Calculated properties

HSE06 run on alpha-cristobalite SiO2 (P41212), (100) surface, 5.1 Å film finished: ionization potential (IP) = 9.89 eV; vs experiment: SiO2 (amorphous): ionisation energy = 9.4 eV
PBEsol run on anatase TiO2, (110)-oriented surface, 5.3 Å thick film finished: ionization potential (IP) = 7.27 eV; vs experiment: TiO2 (anatase, I41/amd): ionisation energy = 7.3 eV (valence band maximum relative to vacuum)